Simulation summary

We ran r²SCAN on HSE06 geometries on interstitial O complexed with interstitial C (O_i–C_i) in diamond cubic Si (Fd-3m) (charge +1, spin 1/2, about Cs symmetry, nucleus: Si with 4 Si at 2.33 to 2.36 Å, 3.16 Å from the atom with the most spin, mean of 2 alike) (remark: sensitive to the k-mesh; the isotropic part lacks core polarization) and found that its A_iso(²⁹Si) is -33.0 MHz and its A_dip(²⁹Si) (A∥ = A_iso + 2A_dip) is -5.21 MHz.
We ran r²SCAN on HSE06 geometries on an O substitutional on N complexed with a C substitutional on Si (O_N–C_Si) in β-Si3N4 (P6_3/m) (charge -2, spin 1/2, on the N site with 3 Si at a mean 1.74 Å, about C1 symmetry, nucleus: Si with 4 N at 1.72 to 1.77 Å, 3.04 Å from the atom with the most spin) (remark: the isotropic part lacks core polarization) and found that its A_iso(²⁹Si) is -21.4 MHz and its A_dip(²⁹Si) (A∥ = A_iso + 2A_dip) is -2.84 MHz.